Simulation summary

When a Zn atom (bonded to 4 O; 2.90 Å from the defect) at interstitial H (charge +1; as a hydroxyl; nearest metals Ga at 2.6 Å, In at 2.6 Å, Zn at 2.6 Å, Zn at 2.9 Å and Ga at 3.2 Å) in amorphous InGaZnO₄ is calculated with DFT-r2SCAN (remark: such values missed their lab check; a learned potential made the glass; includes a lasting rearrangement of the glass), the ⁶⁷Zn quadrupole coupling C_Q (eQV_zz/h) is 25.5 MHz and the asymmetry parameter η of the electric field gradient tensor is 0.55.